{"compound": "SnGeSb2Se2Te3", "space_group": "Cm, No. 8", "method": "LDA", "remark": "doubtful: the cell and its end members may not have kept one structure", "formation energy referenced to the Cm phases of Ge2Sb2Se2Te3 and Sn2Sb2Se2Te3 [meV atom⁻¹]": -7.404}